Calculated properties

tetragonal Al3Co2Ni (space group No. 123) / HSE06 / lowest zone-center optical phonon frequency (negative if imaginary) 152.8 cm-1
orthorhombic MoNi5 (space group No. 65), at 4 GPa / r²SCAN / density of states N(E) averaged over approximately E_F ± 0.2 eV 0.861 states/eV per atom
orthorhombic CN4Sn2 (space group No. 41), +2.4% uniaxial strain along [001] / HSE06 / calculated minimum direct band gap 2.857 eV
Mg2SeTe (space group I-42d), +1.5% biaxial strain in the (100) plane, other dimensions held / GLLB-SC / calculated minimum direct band gap 4.355 eV
Li2BaCdSb2 (space group C2/m) / PBEsol / lowest zone-center optical phonon frequency (negative if imaginary) 57.56 cm-1
tetragonal platinum(II) sulfide (space group No. 131), -1.5% biaxial strain in the (100) plane / GFN1-xTB (tight binding) (remark: without LO-TO splitting) / highest Γ-point phonon frequency 384 cm-1
hexagonal Hf3La (space group No. 187) / r²SCAN / density of states N(E) averaged over approximately E_F ± 0.2 eV 0.957 states/eV per atom / mean Fermi speed 2.788 10⁵ m/s / Drude plasma energy ħω_p averaged over directions 3.406 eV / bare in-plane plasma frequency ω_p,ab 3.758 eV / unscreened plasma frequency along c 2.562 eV / ⟨ρλ⟩ (orientational average) 16.56 10⁻¹⁶ Ω m²
Hf2VMo2 (space group R-3m) / HSE06 (remark: without LO-TO splitting) / highest Γ-point phonon frequency 233 cm-1
trigonal BGa5N6 (space group No. 156) / r²SCAN (remark: without LO-TO splitting) / highest Γ-point phonon frequency 1132 cm-1
trigonal LiPSn (space group No. 156) / rev-vdW-DF2 (remark: doubtful: the gap is so narrow that the bands may be inverted) / hole effective mass (harmonic mean over directions) 0.354 m_e
hexagonal NbS2Se2W (space group No. 187) / MS-PBEl / density of states N(E) averaged over approximately E_F ± 0.2 eV 0.434 states/eV per atom
Sc2Se (space group P63mc) / r²SCAN / density of states N(E) averaged over approximately E_F ± 0.2 eV 1.069 states/eV per atom
YLu3C2F4 (space group Cm) / optB88-vdW / calculated minimum direct band gap 1.066 eV
triclinic Br4S3SeZn4 (space group No. 1) / HSEsol / calculated minimum direct band gap 3.215 eV
orthorhombic AlZr5 (space group No. 65), on the lattice of Zr5In / PBEsol / lowest zone-center optical phonon frequency (negative if imaginary) 87.98 cm-1
rhombohedral BiFe2NaO6 (space group No. 146) / PBEsol / C13 73.08 GPa / C33 196.5 GPa / C44 54.73 GPa / largest single-site spin moment (m_max) 2.518 Bohr magnetons / Poisson's ratio (Voigt–Reuss–Hill average) 0.320 / longitudinal sound speed in the polycrystalline material 5.513 km/s
tetragonal Cd2Mg3Rh (space group No. 123), on the lattice of Mg3RhAg2 / HSE06 / calculated VBM–CBM gap 0.0 eV
orthorhombic Al2As3Ga (space group No. 20) / PBEsol+D3(BJ) / V/N 22 Å³/atom
tetragonal Br4LiMn (space group No. 82) / DD-RSH-CAM / net magnetization 0.0 μB per atom
tetragonal CoGa3Ni2 (space group No. 123) / LDA (remark: doubtful: it includes the strain energy of another functional's geometry) / ΔH_f -0.4 eV atom⁻¹
PtNiO4 (space group C2/m) / rVV10 / lowest zone-center optical phonon frequency (negative if imaginary) 184.8 cm-1
Rb2AuBr (space group R3m), on the lattice of Rb2AuI / sX-LDA / calculated minimum direct band gap 2.894 eV
orthorhombic S2Sc2Se (space group No. 71) / HSEsol / calculated minimum direct band gap 2.526 eV
tetragonal hafnium oxide (space group No. 137), -1.2% biaxial strain in the (100) plane / PBEsol / elastic strain energy 3.096 meV atom⁻¹ / mean biaxial stress (tension positive) -3.889 GPa